{"compound": "interstitial H in amorphous InGaZnO4", "method": "r²SCAN", "remark": "a learned potential made the glass; not checked against measurements; some of its traps are shallow in r2SCAN, and may ionise in a larger cell", "inter-site SD of the energy change on going from the hydride to a hydroxyl beside two trapped electrons at net charge -1 [eV]": 0.42}